Simulation summary

1. fergusonite gadolinium tantalate (C2/c, #15): HSE12 (remark: doubtful: the k-points may have missed a band edge, or a crossing of bands) calculated band gap 6.19 eV
2. CaPt2AuO6 (C2/m): LDA density of states within about 0.4 eV of the Fermi level 0.287 states/eV per atom
3. (100)-oriented GdScGe surface (I4/mmm, #139), slab thickness = 4.2 Å: HSE06 largest spin moment on one atom 7.309 μB
4. (0001)-oriented Mg₄PdAu₂ surface (R3̄m, #166), slab thickness = 7.3 Å: PBEsol (remark: doubtful) density of states within about 0.2 eV of the Fermi level 0.410 states/eV per atom